Compound	Symmetry	Method	Remark	Magnetic moment [μB/atom]
TiMn₂Pt₃Sb₃	Imm2, #44	r²SCAN	-	1.00
GaSbCl₆	Cc, #9	r²SCAN+rVV10	-	0.00
SiC	R3̄m, #166	GGA-PBE	-	0.00
Sc₃CoC₄H	Immm, #71	r²SCAN	-	0.00
eta-Nb₄Ni₂C	-	r²SCAN+rVV10	-	0.00
ZrCo	Cmcm	r²SCAN	-	0.00
Bi4Te3S3	Pm	GGA-PBE	-	0.00
cubic perovskite SrCuO₃	-	r²SCAN	the magnetic order is undecided	0.07